First-principles data

crystal, system, functional, remark, "log10 of the reactive sticking coefficient at 300 °C, neglecting site blocking by the layer"
the reaction CH3CH2I* → CH3CHI* + H* on Mo(110) precovered with 4.5 N(CH3)2 per nm², 1.12 nm² cell, harmonic transition-state theory on RPBE//rev-vdW-DF2, "the layer rearranges into a higher form than its reference, and a lower one may exist; may be too fast, as any rise to the separated fragments isn't counted; a reactant or product has no intact minimum; further bonds break past the saddle", -32.1